First-principles data

Ge0.22Sb0.22Se0.56 glass; r2SCAN+rVV10 (remark: a learned potential made the glass); phonon heat capacity C_v(100 K) in the harmonic approximation 0.208 J/g·K; phonon heat capacity C_v(150 K) in the harmonic approximation 0.244 J/g·K; phonon heat capacity C_v(200 K) in the harmonic approximation 0.261 J/g·K; phonon heat capacity C_v(250 K) in the harmonic approximation 0.269 J/g·K; phonon heat capacity C_v(300 K) in the harmonic approximation 0.274 J/g·K; phonon heat capacity C_v(400 K) in the harmonic approximation 0.280 J/g·K
N-H-Si glass (32 at.% H and 30 at.% Si, balance N, mass density 2.522 g cm⁻³); r2SCAN+rVV10 (remark: a learned potential made the glass); phonon heat capacity C_v(100 K) in the harmonic approximation 0.211 J/g·K; phonon heat capacity C_v(150 K) in the harmonic approximation 0.382 J/g·K; phonon heat capacity C_v(200 K) in the harmonic approximation 0.546 J/g·K; phonon heat capacity C_v(250 K) in the harmonic approximation 0.696 J/g·K; phonon heat capacity C_v(300 K) in the harmonic approximation 0.829 J/g·K; phonon heat capacity C_v(400 K) in the harmonic approximation 1.04 J/g·K